DFT results

Task: estimate the rev-vdW-DF2 result for adsorbed CH2C(C)O on Mo(321).
Answer: d(C_ads–Mo_surf), shortest 2.09 Å, d(O_ads–Mo_surf), shortest 2.07 Å, r_max(C–C), adsorbate-internal bonds 1.45 Å, d_max(C-H) within the adsorbate 1.10 Å and internal C-O bond length of the adsorbate 1.41 Å